| Crystal | Space group | Theory | Result |
|---|---|---|---|
| radium calcium uranium oxide Ra₃CaU₂O₉ | P-3m1, no. 164 | r2SCAN+U | calculated E_g^dir 2.69 eV; calculated energy gap including spin-orbit interaction 2.32 eV |
| zirconium nickel aluminum silicide Zr₂Ni₄AlSi₃ | P-4m2, no. 115 | DFT (r2SCAN) | Zr 4d partial density of states at the Fermi level per eV per Zr atom 0.67; Ni 3d partial density of states at the Fermi level per eV per Ni atom 0.45; Al 3p partial density of states at the Fermi level per eV per Al atom 0.17; Si 3p partial density of states at the Fermi level per eV per Si atom 0.22 |
| C4H12F3FeN2O4S | P-1 | r2SCAN+rVV10 | C44 10.8 GPa; C55 12.3 GPa; C66 16.5 GPa; C14 3.5 GPa; C15 7.2 GPa; C16 0.1 GPa |
| La2MgS3 | P-3m1 | DFT (r2SCAN) | compression modulus 78 GPa |